First-principles data

praseodymium oxytelluride (No. 164) | MACE-MPA-0 (machine-learned potential) | minimum optical phonon frequency ω_min at the Γ point (imaginary modes negative): 86.43 cm^-1
VCoGe (P63mc) | AM05 | DOS near EF (about ±0.2 eV): 0.376 states/eV per atom
SnGeSi4C4 (No. 8), at 12 GPa | PBEsol | DOS near EF (about ±0.2 eV): 0.091 states/eV per atom
titanium palladium germanide TiPdGe (No. 189) | HSE06 | DOS near EF (about ±0.2 eV): 0.209 states/eV per atom